Calculations on monoclinic Li2AgCu3O6 in C2/m (temperature: 300) with r2SCAN+U yield a lattice thermal conductivity in its best direction at 300 K by the Boltzmann equation in r2SCAN+U of 23.27 W/(m K), a mean lattice thermal conductivity with one isotope of each element at 300 K by the Boltzmann equation in r2SCAN+U of 9.66 W/(m K), a share of the heat-carrying phonons' scattering that is by four-phonon collisions at 300 K by the Boltzmann equation in r2SCAN+U of 16.0 %, a free path beyond which half of the heat is carried at 300 K by the Boltzmann equation in r2SCAN+U of 10.8 nm, a lattice thermal conductivity along a at 300 K by the Boltzmann equation in r2SCAN+U of 3.02 W/(m K) and a lattice thermal conductivity along b at 300 K by the Boltzmann equation in r2SCAN+U of 23.27 W/(m K).
Calculations on rhombohedral CoAlO3 in R-3 (temperature: 300, grain: 20) with r2SCAN+U yield a lattice thermal conductivity in its best direction at 300 K by the Boltzmann equation in r2SCAN+U of 44.77 W/(m K), a mean lattice thermal conductivity with one isotope of each element at 300 K by the Boltzmann equation in r2SCAN+U of 44.23 W/(m K), a share of the heat-carrying phonons' scattering that is by four-phonon collisions at 300 K by the Boltzmann equation in r2SCAN+U of 2.0 %, a free path beyond which half of the heat is carried at 300 K by the Boltzmann equation in r2SCAN+U of 86.1 nm, a lattice thermal conductivity along a at 300 K by the Boltzmann equation in r2SCAN+U of 44.77 W/(m K) and a lattice thermal conductivity along b at 300 K by the Boltzmann equation in r2SCAN+U of 44.77 W/(m K).
Calculations on orthorhombic SrCu10O6 in Aea2 (temperature: 300) with r2SCAN+U yield a lattice thermal conductivity in its best direction at 300 K by the Boltzmann equation in r2SCAN+U of 1.11 W/(m K), a mean lattice thermal conductivity with one isotope of each element at 300 K by the Boltzmann equation in r2SCAN+U of 0.97 W/(m K), a share of the heat-carrying phonons' scattering that is by four-phonon collisions at 300 K by the Boltzmann equation in r2SCAN+U of 19.7 %, a free path beyond which half of the heat is carried at 300 K by the Boltzmann equation in r2SCAN+U of 13.6 nm, a lattice thermal conductivity along a at 300 K by the Boltzmann equation in r2SCAN+U of 0.96 W/(m K) and a lattice thermal conductivity along b at 300 K by the Boltzmann equation in r2SCAN+U of 0.84 W/(m K).
With r2SCAN+U, we obtain for Ni5O8 in P2/m (temperature: 300) (remark: without scattering by spins) a lattice thermal conductivity in its best direction at 300 K by the Boltzmann equation in r2SCAN+U of 55.87 W/(m K), a mean lattice thermal conductivity with one isotope of each element at 300 K by the Boltzmann equation in r2SCAN+U of 28.61 W/(m K), a lattice thermal conductivity along a at 300 K by the Boltzmann equation in r2SCAN+U of 16.18 W/(m K), a lattice thermal conductivity along b at 300 K by the Boltzmann equation in r2SCAN+U of 55.87 W/(m K) and a lattice thermal conductivity along c at 300 K by the Boltzmann equation in r2SCAN+U of 8.38 W/(m K).